| crystal | symmetry | observed | functional | E_f [eV/atom] |
|---|---|---|---|---|
| InZn₂Pd₅Y₂ | #127 | - | DFT-r2SCAN | -0.75 |
| SrYNi10 | Pmmm | - | DFT-r2SCAN | -0.14 |
| ZnNi₄La₂Sb₃ | #115 | - | DFT-r2SCAN | -0.71 |
| BiTmCl₆ | #5 | - | r2SCAN+rVV10 | -1.95 |
| Np₂CaSrO₈ | #12 | - | r2SCAN+U | -3.16 |
| CaBeAsH | R-3m | - | DFT-r2SCAN | -0.81 |
| Au6Zn5Al | C2/m | - | DFT-r2SCAN | -0.24 |
| NiAs | #187 | NiAs (hexagonal, P63/mmc): formation enthalpy -72 kJ/mol, or -0.373 eV/atom (298 K) | DFT-r2SCAN | -0.22 |